Computed values

| crystal | symmetry | theory | remark | result |
|---|---|---|---|---|
| Sr4PbSe5 | I4/m | GLLB-SC | - | harmonic mean of the directional hole effective masses 0.458 m_e |
| LiGaSe2 | P-4m2 | r²SCAN | doubtful | harmonic mean of the directional hole effective masses 0.525 m_e |
| Lu2NSeF | C2/m | r²SCAN | - | harmonic mean of the directional hole effective masses 0.601 m_e; highest Γ-point phonon frequency of the simulation cell 638.1 cm-1 |
| FrCsTiCl6 | F-43m | optB86b-vdW | doubtful | harmonic mean of the directional hole effective masses 2.117 m_e |
| CdSiGeO5 | C2/c | GGA-PBEsol | - | harmonic mean of the directional hole effective masses 2.460 m_e |
| Mg5HgSe4Te2 | P3m1 | GGA-PBEsol | - | harmonic mean of the directional hole effective masses 0.339 m_e; Hill-averaged shear modulus GH 12.97 GPa; E_Hill 35.38 GPa; C11 62.30 GPa; C12 36.67 GPa |
| KRbAgRhF6 | F-43m | r²SCAN+D3(BJ) | doubtful | harmonic mean of the directional hole effective masses 5.661 m_e |
| YTeF | P63mc | r²SCAN | - | harmonic mean of the directional hole effective masses 0.658 m_e |
| BeZnS2 | Pmn21 | r²SCAN | doubtful | harmonic mean of the directional hole effective masses 0.734 m_e |
| CdHgZn2Te3Se | Cm | r²SCAN | - | harmonic mean of the directional hole effective masses 0.176 m_e; highest Γ-point phonon frequency of the simulation cell 192.5 cm-1; mixing enthalpy with respect to Cm CdHgZn2Te4 and Cm CdHgZn2Se4 9.129 meV per atom |
| GeSi6C7 | I-4m2 | MGGAC | - | harmonic mean of the directional hole effective masses 0.517 m_e |
| Zn3CdSTe3 | Cm | HSEsol+SOC | - | harmonic mean of the directional hole effective masses 0.241 m_e; mixing enthalpy with respect to I-42m Zn4STe3 and I-42m Cd4STe3 5.307 meV per atom |